DFT results

Calculations on I$_\text{Te}$ (site 1 of 3) in Zr$_5$Te$_6$ (#164) (site fraction 1/18) with r²SCAN+SOC (remark: doubtful: it includes the strain energy of another functional's geometry) yield a substitutional energy of 0.73 eV.

Calculations on neutral V$_\text{P}$ in Y$_2$Rh$_5$P$_2$ (#123) (simulation box of 36 atoms) with r2SCAN yield a mean outward relaxation of the nearest neighbours around the defect of -0.072 angstrom and a displacement d$_{max}$ of the most displaced host atom of 0.127 angstrom.

With r²SCAN+SOC, we obtain for MgLaCu$_2$Al (#119) a ΔE$_f$ of -0.25 eV/atom.

With PBEsol, we obtain for the (001) surface of Au$_4$Si (#20) (3.9 Å thin film) a surface energy γ of 1.29 J/m².

Calculations on the (11-20) surface of Co3Cu (R-3m) (4.9 Å film) with r2SCAN yield a magnetic moment per atom of 1.42 Bohr magnetons per atom.

With OFR2, we obtain for neutral V$_\text{Ir}$ (site 3 of 3) in Ir$_3$Rh (#12) (32-atom cell, Ir-rich growth conditions) (remark: doubtful: it includes the strain energy of another functional's geometry) an E$_f$ of 1.97 eV.

Calculations on NaAg$_2$Cl$_3$ (#139) with HSE06 yield an a of 3.974 angstrom, a lattice parameter c of 16.84 angstrom, a mass density of 4.310 g/cm^3, a mean NN distance of 2.798 angstrom and a shortest interatomic distance of 2.795 angstrom.

Calculations on neutral Mg$_\text{i}$ in Mg$_6$NiO$_8$ (#225) (simulation box of 30 atoms) with r²SCAN+rVV10 yield a net spin magnetization integrated over the cell of 2 μ_B and a largest atomic spin magnetic moment of 0.908 μ_B.

With MACE-MPA-0 (machine-learned potential), we obtain for neutral Vac$_\text{P}$ in LaVNiP$_2$ (#119) (25-atom supercell, elemental reference states) an E$_f$ of 3.01 eV.

Calculations on the (0001) surface of Ag$_3$Zn$_3$Al (#176) (8.9 Å thin film) with PBEsol yield a WF of 4.61 eV.

With r²SCAN+rVV10, we obtain for a neutral Nb-on-Pt antisite (site 4 of 4) in Zr2NbPt9 (P4/mmm) (24-atom cell, from the pure elements) an E$_f$ of 0.25 eV.

With PBEsol, we obtain for SmPdZn (#189) an electron spin polarization in an energy window around E$_F$ of 89.18 % and a largest atomic spin magnetic moment of 5.568 μ_B.

With N12-SX, we obtain for the (100) surface of RbO$_4$Br (#62) (4.7 Å thin film) a calculated bandgap of 6.22 eV.

Calculations on Ga$_\text{Li}$ in ferroelectric LiTaO$_3$ (#161) (site fraction 1/8) with r2SCAN (remark: doubtful: the moment doesn't fit the electron count, so bands are partly filled on this k-mesh) yield a net spin magnetization integrated over the cell of 0.741 μ_B and a largest atomic spin magnetic moment of 0.067 μ_B.

Calculations on Pb substituting for Ga in Sr3Ga3Ge2TaO14 (P321) (1 in 6) with HISS yield a calculated max. energy gap near E$_F$ of 2.620 eV, a calculated HOMO-LUMO gap of 1.510 eV, a net spin magnetization integrated over the cell of 1 μ_B and a largest atomic spin magnetic moment of 0.207 μ_B.

With HISS+SOC, we obtain for an atomically thin sheet of V$_3$Te$_2$ (#139) (2-layer) a density of states within about 0.2 eV of the Fermi energy of 0.382 states/eV per atom.